When alpha-Ti(10-11) (15.4-Å-thick slab) is calculated with DFT-LDA (remark: doubtful: it includes the strain energy of another functional's geometry), the surface energy per unit area is 2.2 J/m^2. In the lab, Ti (P63/mmc) shows a mean surface energy of 1.7 J/m².
We ran r2SCAN meta-GGA on a (110)-oriented film of O1 Ru1 Zr3 (ca. 9 Å thick, in the ordered crystal's own setting, outermost Zr sites occupied by Ti) and found that its work function Φ is 3.4 eV.
We ran rMS-RPBEl on a neutral Se vacancy (next to 2 Hf and 1 Zr) in Hf1 Se3 Te1 Zr1 [C2/m, monoclinic] (cell size N_atoms = 36) (remark: doubtful: the moment doesn't fit the electron count, so bands are partly filled on this k-mesh) and found that its total magnetization of the cell is 0.536 Bohr magnetons and its largest on-site spin moment is 0.047 Bohr magnetons.
When Pb1 Se6 Sn5 [C2/m, monoclinic] is calculated with r2SCAN meta-GGA, the lattice parameter along the a axis is 7.402 Å, the b is 12.82 Å, the length of lattice vector c is 7.399 Å, the density is 6.397 g/cc, the mean distance to the closest neighbouring atom is 2.991 Å and the β (conventional cell) is 109.5 degrees.
We ran PBEsol+SOC on Ga substituting for Mo in scheelite-type SrMoO4 [I41/a] (1 in 4) and found that its total magnetization of the cell is 2.999 Bohr magnetons, its largest on-site spin moment is 0.556 Bohr magnetons and its highest atom-resolved orbital moment mL in absolute value is 0.005 Bohr magnetons.
When Pb3 Si4 Zn5 [P-43m, cubic] is calculated with r2SCAN meta-GGA, the E_f is 0.4 eV/atom.
When a neutral F interstitial defect in glaserite-type K₃NaMo₂O₈ [P-3m1, trigonal] (relative to the pure elements, supercell of 42 atoms) is calculated with r2SCAN meta-GGA, the formation enthalpy is -1.2 eV.
We ran HSE06 hybrid DFT on Ni3 Ti7(10-10) [P6₃mc, hexagonal] (13.5-Å-thick slab) and found that its computed energy gap is 0.0 eV.
When Bi1 In1 Sn3(010) [P2₁/m, monoclinic] (8.0-Å-thick slab) is calculated with DFT-LDA (remark: doubtful: the cells may differ in a second way, such as a distortion that only some of them made, so their differences needn't come from the stated change), the work function Φ is 4.3 eV.
When Mg3 Ni4 Sr2 Zn3 [Cmmm, orthorhombic] is calculated with r2SCAN meta-GGA, the N(E) within ~0.4 eV of EF is 0.491 states/eV per atom, the modulus of rigidity (Hill average) is 35.11 GPa, the VRH-averaged elastic modulus E is 89.79 GPa, the νH is 0.279, the longitudinal wave velocity of the polycrystalline aggregate is 4.702 km s⁻¹ and the vt (polycrystal) is 2.604 km s⁻¹.
We ran DFT (PBEsol) on Al2 In1 N3(010) [Cc, monoclinic] (14.6-Å-thick slab) and found that its ionization potential is 5.3 eV.
When a neutral native As interstitial in As1 Ga8 Sb7 [Amm2, orthorhombic] (relative to the pure elements, supercell of 32 atoms) is calculated with HSE06 hybrid DFT, the formation enthalpy is 2.6 eV.
We ran MACE-MPA-0 (machine-learned potential) on In1 O1 Sc1 [R-3m, rhombohedral] and found that its lowest zone-centre optic mode frequency (negative when imaginary) is 46.22 cm^-1.
We ran r2SCAN meta-GGA on Cd2 O1 Se1(110) [Cmc2₁, orthorhombic] (3.6-Å-thick slab) and found that its ionization potential is 6.0 eV.
We ran mBEEF on an isolated sheet of In1 Sb1 Sn1 Te4 [R3m, rhombohedral] (1L nanosheet) (remark: doubtful) and found that its ionization potential is 5.5 eV.
When As2 Bi1 K4 Mg4 Sb1 [I4mm, tetragonal] is calculated with HSE06 hybrid DFT, the density is 3.402 g/cc, the mean distance to the closest neighbouring atom is 3.053 Å, the lattice parameter along the a axis is 6.649 Å, the length of lattice vector c is 16.21 Å, the average distance from Bi to its 4 nearest neighbors is 2.940 Å and the average distance from Sb to its 4 nearest neighbors is 2.884 Å.